Simulation summary

r2SCAN run on NaAgC₂ [P4/mmm] finished: first-neighbor distance r(C–C) = 1.24 Å, NN Ag–C separation = 2.04 Å, NN Na–C separation = 2.70 Å
r²SCAN+rVV10 run on Sr₂RhN [P4/mmm] finished: real part of the dielectric constant at a wavelength of 633 nm = 1.2, absorptive part ε2 of the complex permittivity for 633 nm light = 7.0
r2SCAN run on paraelectric BaAl₂O₄ finished: E(VB) − E(VB−1) = 0.00 eV
r²SCAN+rVV10 run on C₃₂H₂₄N₂O₁₄Rh₂ [P-1] finished: NV (300 K) = 4.7e+20 cm^-3, valence-band separation Ev1 − Ev2 within the VBM spin channel = 0.01 eV, E_VBM − E_VBM(opposite spin) = 0.00 eV
r2SCAN run on Al₁₀Ge₂O₁₉ [Cmc2₁] finished: average Bader charge of Al = 2.58 e, average Bader charge of Ge = 2.50 e, average Bader charge of O = -1.62 e
r2SCAN run on HfTi₃N₂ [Amm2] finished: N(EF) including spin-orbit coupling = 0.46 per eV per atom, atomization energy per atom with SOC = 6.33 eV per atom
HSE06 run on Tl₃Zn₂F₇ [I4/mmm] finished: calculated Eg = 4.82 eV
r²SCAN+SOC run on Fe₄Ni₃ [I4/mmm] finished: total spin magnetisation (μ₀M_spin) = 2.01 T
r2SCAN run on Cs3Na2AgF9 [P-3m1] finished: plasma frequency = 0.46 eV, RMS Fermi velocity = 0.46 ×10⁵ m/s, bulk resistivity × electron mean free path = 121 ×10⁻¹⁶ Ω m², ħω_p,min = 0.20 eV, largest principal plasma frequency = 0.54 eV, ρλ along the most favorable axis = 90.2 ×10⁻¹⁶ Ω m²
r2SCAN run on KBiW₂O₈ [C2/c] finished: volume = 13.8 Å³ per atom
r²SCAN+rVV10 run on RbLuHgS₃ [Cmcm] finished: E(VB) − E(VB−1) = 0.03 eV
r2SCAN run on Mg₃Rh₂Al₇ [C2/c] finished: volume = 17.7 Å³ per atom